DFT results

formula, symmetry, case, theory, remark, result
"Ir(111), with a quarter layer of O in fcc hollows (2×2)", -, "band of the bend of CH bonded to two C and Ru (mixed with the C-C stretch of CH bonded to two C and Ru; the highest in wavenumber of 6 such; 2 modes per cell) at the reacting site after the step RuCp2 → Ru(C5H5)* + C5H5*, 1.0 nm² cell", r2SCAN+rVV10, such values missed their lab check in r2SCAN+rVV10; the product may have lower forms, harmonic vibrational frequency (intensity-weighted average) 1433 1/cm; ν̃_harm with H replaced by ²H 1313 1/cm
amorphous HfO2 with 6.7 OH per nm², -, "band of the bend of OH bonded to two Hf (the 2nd highest in wavenumber of 3 such; one mode per cell) at the reacting site before the step O-H* + SiMe3(NMe2) → O-SiMe3* + HNMe2, 1.2 nm² cell", r2SCAN+rVV10, "such values missed their lab check in r2SCAN+rVV10; one small patch, and a learned potential made the glass", vibrational frequency in the harmonic approximation 769 1/cm; ν̃_harm with H replaced by ²H 590 1/cm
C-type Sc2O3, -, "nearest-neighbor N_O–Zr_Sc pair, charge 0, C1 symmetry, local vibrational mode: the only one", HSE06 at r2SCAN's lattice, "its lab check passed, but had no case like this", vibrational frequency in the harmonic approximation 764 1/cm
bare Cu(111), -, "band of the Mo-O stretch of O bonded to Mo (one mode per cell) at the reacting site after the step MoO2Cl2 → MoOCl2* + O*, 0.9 nm² cell", PBEsol, such values missed their lab check in r2SCAN+rVV10; the product may have lower forms, vibrational frequency in the harmonic approximation 1001 1/cm
wurtzite GaN, -, "nearest-neighbor B_Ga–In_Ga pair, charge 0, C1 symmetry, local vibrational mode: the 6th highest of 7 found about its light atoms, in a phonon gap", r²SCAN, "its lab check passed, but had no case like this; the defect has a further local mode, which wasn't calculated", vibrational frequency in the harmonic approximation 458 1/cm; harmonic local-mode frequency with boron-10 substituted for the defect's boron-11 atom 463 1/cm
diamond cubic Si, Fd-3m, "B on Si's site next to interstitial Fe, charge +1, Cs but nearly C3v symmetry, local vibrational mode: the highest of 2", RPBE at r2SCAN's lattice, -, "harmonic vibrational frequency (64-site supercell, single k-point) 628 1/cm"
Q³ α-cristobalite SiO2(101) surface (4.9 SiOH nm⁻²), -, "loss peak (mostly the antisymmetric deformation of CH3 bonded to Si) in the infrared difference spectrum (after less before, reacting groups only, field normal to the surface, 20 cm-1 line width) of the step O-SiMe3* + MgCp2 → O-Mg(C5H5)* + Si(C5H5)Me3 (earlier: SiMe3(NMe2) binds at O-H and loses NMe2 as HNMe2), supercell cross-section 1.6 nm²", r2SCAN+rVV10, such values missed their lab check in r2SCAN+rVV10; the product may have lower forms, vibrational frequency in the harmonic approximation 1464 1/cm
adsorbate-free Rh(111), -, "band of the N-H stretch of NH bonded to N and two Rh (one mode per cell) at the reacting site after the step N2H4 → NHNH2* + H* (N2H4 dissociates at a bond to H), supercell cross-section 1.0 nm²", rev-vdW-DF2, such values missed their lab check in r2SCAN+rVV10; the product may have lower forms, vibrational frequency in the harmonic approximation 3300 1/cm
β-Si3N4(0001) surface terminated with 6.0 NH2 and 6.0 NH per nm², -, "band of the bend of NH bonded to two Si (the lower in wavenumber of 2 such; one mode per cell) at the reacting site after the step N-H* + SiHCl3 → N-SiHCl2* + HCl, supercell cross-section 1.5 nm²", rev-vdW-DF2, such values missed their lab check in r2SCAN+rVV10; the product may have lower forms, vibrational frequency in the harmonic approximation 919 1/cm
HfSiO4, I41/amd, "Al on Si's site next to N on O's site, charge +3, C1 symmetry, local vibrational mode: the only one, mainly a stretch of O-N", HSE06 at r2SCAN's lattice, "its lab check passed, but had no case like this", vibrational frequency in the harmonic approximation 1942 1/cm
hydroxylated monoclinic ZrO2(001) slab carrying 7.5 bridging OH groups per square nanometer, -, "band of the bend of OH bonded to two Zr (the highest in wavenumber of 4 such; 3 modes per cell) at the reacting site before the step O-H* + SiMe3(NMe2) → O-SiMe3* + HNMe2, supercell cross-section 1.1 nm²", PBEsol, such values missed their lab check in r2SCAN+rVV10, harmonic vibrational frequency (intensity-weighted average) 1041 1/cm
OH-terminated 4H-SiC(0001) (one OH per surface Si atom), -, "band of the torsion of OH bonded to Si (mixed with the bend of OH bonded to Hf and Si; one mode per cell) at the reacting site after the step O-H* + HfCl4 → O-HfCl3* + HCl, supercell cross-section 1.0 nm²", PBEsol, an idealized termination; the product may have lower forms, vibrational frequency in the harmonic approximation 695 1/cm
cubic Y2O3, -, "nearest-neighbor Zr_Y–H_i pair, charge -1, C1 symmetry, local vibrational mode: the 2nd highest of 3", RPBE at r2SCAN's lattice, -, vibrational frequency in the harmonic approximation 1088 1/cm
HfZrO4, Pc, "nearest-neighbor Si_Hf–O_i pair, polar orthorhombic phase, Hf and Zr in alternate (001) planes, charge +2, at a 4-fold site of O, C1 symmetry, local vibrational mode: the highest of 5, mainly a stretch of O-O", RPBE at r2SCAN's lattice, "its lab check passed, but had no case like this", vibrational frequency in the harmonic approximation 911 1/cm
adsorbate-free Mo(110), -, "band of the scissor of CH2 bonded to two Mo and N (one mode per cell) at the reacting site after the step NMe2* → MeN=CH2* + H* (earlier: NMe2 is adsorbed alone), supercell cross-section 1.1 nm²", r2SCAN+rVV10, such values missed their lab check in r2SCAN+rVV10; the product may have lower forms, vibrational frequency in the harmonic approximation 1438 1/cm
"NH2/H-terminated AlN(10-10) (one NH2 on each surface Al, one H on each surface N)", -, "band of the wag of NH2 bonded to Al (the lower in wavenumber of 2 such; one mode per cell) at the reacting site after the step N-H* + HfCl4 → N-HfCl3* + HCl, supercell cross-section 0.9 nm²", r2SCAN+rVV10, "noisy force constants; the product may have lower forms; less sure, as it couples to atoms that were held", vibrational frequency in the harmonic approximation 615 1/cm
adsorbate-free Ru(0001), -, "band of the in-plane vibration of H bonded to three Ru (mixed with the bend of NH bonded to three Ru; 2 modes per cell) at the reacting site after the step NH2* → NH* + H* (earlier: NH2 is adsorbed alone), supercell cross-section 1.0 nm²", rev-vdW-DF2, such values missed their lab check in r2SCAN+rVV10; the product may have lower forms, harmonic vibrational frequency (intensity-weighted average) 712 1/cm
CuAu-I ordered InGaAs2, P-4m2, "Si on In's site next to a vacancy of In, In and Ga in alternate (001) planes (the real alloy is mostly random), charge -2, Cs symmetry, local vibrational mode: the 3rd highest of 3", RPBE at r2SCAN's lattice, -, "harmonic vibrational frequency (64-site supercell, single k-point) 336 1/cm"
GaSb-I, -, "nearest-neighbor Zn_Ga–H_i pair, charge 0, C3v symmetry, local vibrational mode: the 2nd highest of 2, a bend or wag of H across its bonds to Sb and Zn, 2-fold degenerate", r²SCAN, "less sure, as it changed much with one k-point", vibrational frequency in the harmonic approximation 302 1/cm
sphalerite ZnSe, -, "nearest-neighbor Al_Zn–H_i pair, charge 0, C3v symmetry, local vibrational mode: the 3rd highest of 3, 2-fold degenerate", RPBE at r2SCAN's lattice, -, "harmonic vibrational frequency (64-site supercell, single k-point) 346 1/cm"
rhombohedral perovskite LaAlO3, -, "nearest-neighbor N_O–Si_Al pair, charge +4, C1 symmetry, local vibrational mode: the 3rd highest of 5 found about its light atoms, shared by the defect's N and Si", HSE06 at r2SCAN's lattice, "its lab check passed, but had no case like this", vibrational frequency in the harmonic approximation 1027 1/cm
"θ_O = 0.5 ML on W(110), threefold hollow sites, (2×1)", -, "band of the W-O stretch of O bonded to Hf and three W (the 3rd highest in wavenumber of 3 such; one mode per cell) at the reacting site after the step HfCl4 → HfCl3* + Cl*, supercell cross-section 1.1 nm²", rev-vdW-DF2, such values missed their lab check in r2SCAN+rVV10; the product may have lower forms, vibrational frequency in the harmonic approximation 318 1/cm
zinc-blende CdTe, F-43m, "interstitial H next to interstitial H, charge 0, D2d symmetry, local vibrational mode: the highest of 5, mainly a stretch of H-H", HSE06 at r2SCAN's lattice, -, "harmonic vibrational frequency (64-site supercell, single k-point) 4258 1/cm"
zinc-blende GaAs, F-43m, "nearest-neighbor N_As–Sn_Ga pair, charge -1, C3v symmetry, local vibrational mode: the only one, 2-fold degenerate", HSE06 at r2SCAN's lattice, -, "harmonic vibrational frequency (64-site supercell, single k-point) 606 1/cm"